Simulation summary

* Ba2SrIn2As4 in C2/m: PET-MAD-S 1.6 (machine-learned potential) bulk modulus B_0 38 GPa
* Ti4SiC2Sb in P-6m2: PBEsol bulk modulus B_0 162 GPa
* RhAuCu4 in F-43m: HSE06 bulk modulus B_0 154 GPa
* In2Ga6Se7S in P3m1: rVV10 bulk modulus B_0 30 GPa
* VNbTaN3 in Amm2: PET-OMAD-S (machine-learned potential) bulk modulus B_0 307 GPa
* InZrSc2 in Pmmm: PBEsol bulk modulus B_0 74 GPa
* Mn2Al3In in Fmmm: PBEsol bulk modulus B_0 104 GPa
* Al4BaGe2Si in P4/mmm: PBEsol bulk modulus B_0 49 GPa